{"compound": "Cs3AgMn2Br9", "space_group": "P-3m1", "method": "hybrid DFT (HSE06)", "max. abs. magnetic moment per Mn atom (within atomic spheres) [μB]": 4.42, "max. abs. magnetic moment per Ag atom (within atomic spheres) [μB]": 0.13}
{"compound": "Ca2CrReO6", "space_group": "P21/c", "method": "hybrid DFT (HSE06)", "max. abs. magnetic moment per Cr atom (within atomic spheres) [μB]": 2.36, "max. abs. magnetic moment per Re atom (within atomic spheres) [μB]": 0.89}
{"compound": "PdNiCuSe4", "space_group": "Imma, orthorhombic", "method": "hybrid DFT (HSE06)", "max. abs. magnetic moment per Ni atom (within atomic spheres) [μB]": 1.22}
{"compound": "SrMoO3 (strontium molybdate(IV))", "space_group": "Ibam, orthorhombic", "method": "hybrid DFT (HSE06)", "max. abs. magnetic moment per Mo atom (within atomic spheres) [μB]": 0.96}
{"compound": "CrMnTl2F6", "space_group": "I4/mmm, tetragonal", "method": "hybrid DFT (HSE06)", "max. abs. magnetic moment per Mn atom (within atomic spheres) [μB]": 4.22, "max. abs. magnetic moment per Cr atom (within atomic spheres) [μB]": 3.14}
{"compound": "Al2MnI2Cl6", "space_group": "C2/m, monoclinic", "method": "hybrid DFT (HSE06)", "max. abs. magnetic moment per Mn atom (within atomic spheres) [μB]": 4.50}
{"compound": "CuK3F7", "space_group": "P4/mbm, tetragonal", "method": "hybrid DFT (HSE06)", "max. abs. magnetic moment per Cu atom (within atomic spheres) [μB]": 0.56, "max. abs. magnetic moment per F atom (within atomic spheres) [μB]": 0.13}
{"compound": "MnRbICl6", "space_group": "Cm, monoclinic", "method": "hybrid DFT (HSE06)", "max. abs. magnetic moment per Mn atom (within atomic spheres) [μB]": 3.20}
{"compound": "Ce2CaK3O6", "space_group": "C2/m, monoclinic", "method": "hybrid DFT (HSE06)", "max. abs. magnetic moment per Ce atom (within atomic spheres) [μB]": 0.85}
{"compound": "Y6Se2S3", "space_group": "R-3m, rhombohedral", "method": "hybrid DFT (HSE06)", "max. abs. magnetic moment per Y atom (within atomic spheres) [μB]": 0.13}
{"compound": "VNb3Ra4O12", "space_group": "Im-3m, cubic", "method": "hybrid DFT (HSE06)", "max. abs. magnetic moment per V atom (within atomic spheres) [μB]": 2.12, "max. abs. magnetic moment per Nb atom (within atomic spheres) [μB]": 0.23}
{"compound": "HgCu2I5", "space_group": "P1, triclinic", "method": "hybrid DFT (HSE06)", "max. abs. magnetic moment per Cu atom (within atomic spheres) [μB]": 0.35}
{"compound": "CrBiF5", "space_group": "C2/c, monoclinic", "method": "hybrid DFT (HSE06)", "max. abs. magnetic moment per Cr atom (within atomic spheres) [μB]": 3.11}
{"compound": "KMn3FeO8", "space_group": "Cm", "method": "hybrid DFT (HSE06)", "max. abs. magnetic moment per Fe atom (within atomic spheres) [μB]": 3.97, "max. abs. magnetic moment per Mn atom (within atomic spheres) [μB]": 2.62, "max. abs. magnetic moment per O atom (within atomic spheres) [μB]": 0.23}
{"compound": "CuTl2Cl2F2", "space_group": "Cmce, orthorhombic", "method": "hybrid DFT (HSE06)", "max. abs. magnetic moment per Cu atom (within atomic spheres) [μB]": 0.74}
{"compound": "SrMoB2O6", "space_group": "R-3, rhombohedral", "method": "hybrid DFT (HSE06)", "max. abs. magnetic moment per Mo atom (within atomic spheres) [μB]": 1.16}
{"compound": "Y2Br5", "space_group": "P21/m, monoclinic", "method": "hybrid DFT (HSE06)", "max. abs. magnetic moment per Y atom (within atomic spheres) [μB]": 0.18}
{"compound": "OsNa2Rb3O6", "space_group": "C2/m, monoclinic", "method": "hybrid DFT (HSE06)", "max. abs. magnetic moment per Os atom (within atomic spheres) [μB]": 0.43}
{"compound": "Ti2Sr2O5", "space_group": "Cc, monoclinic", "method": "hybrid DFT (HSE06)", "max. abs. magnetic moment per Ti atom (within atomic spheres) [μB]": 0.66}
{"compound": "NbGaCe2N5", "space_group": "Cmc21, orthorhombic", "method": "hybrid DFT (HSE06)", "max. abs. magnetic moment per Ce atom (within atomic spheres) [μB]": 0.73}
{"compound": "OsSr2NaO6", "space_group": "P-1, triclinic", "method": "hybrid DFT (HSE06)", "max. abs. magnetic moment per Os atom (within atomic spheres) [μB]": 0.43}
{"compound": "MnMgTlBr5", "space_group": "C2/c, monoclinic", "method": "hybrid DFT (HSE06)", "max. abs. magnetic moment per Mn atom (within atomic spheres) [μB]": 4.43}
{"compound": "UTlF5", "space_group": "P21/c, monoclinic", "method": "hybrid DFT (HSE06)", "max. abs. magnetic moment per U atom (within atomic spheres) [μB]": 1.66}
{"compound": "NbRb2I2Cl4", "space_group": "Fmmm, orthorhombic", "method": "hybrid DFT (HSE06)", "max. abs. magnetic moment per Nb atom (within atomic spheres) [μB]": 0.62}